With r2SCAN+rVV10//rev-vdW-DF2, we obtain for NH3(ads) → NH2(ads) + H(ads) on acetylacetonate-covered Rh(111) (1.9 ligands/nm²) (1.57 nm² cell, acac: acetylacetonate) (remark: the same calculation in rev-vdW-DF2 missed its lab check on clean surfaces' barriers; the slab's lower magnetic state isn't used) an activation barrier relative to the adsorbed reactant of 1.56 eV and a transition-state energy relative to the separately adsorbed products of 1.28 eV.

With rev-vdW-DF2, we obtain for HN(CH3)2* dissociation to N(CH3)2* + H* at the (0001) surface of ruthenium (remark: this method missed its lab check) an activation barrier relative to the adsorbed reactant of 1.11 eV and an E_TS relative to the gas-phase reactant of -0.30 eV.

Calculations on the reaction Al(CH3)3* → Al(CH3)2* + CH3* on Al/Ni-terminated NiAl(110) precovered with 1.2 acac per nm² (1.64 nm² cell, acac: acetylacetonate) with r2SCAN+rVV10//rev-vdW-DF2 (remark: the same calculation in rev-vdW-DF2 missed its lab check on clean surfaces' barriers) yield an activation barrier relative to the adsorbed reactant of 0.11 eV and an E_TS relative to the gas-phase reactant of -1.05 eV.

With optB88-vdW//rev-vdW-DF2, we obtain for CH3C(CH2)O* → CH3CO* + CH2* on Mo(110) (remark: the same calculation in rev-vdW-DF2 missed its lab check) an activation barrier relative to the adsorbed reactant of 0.69 eV.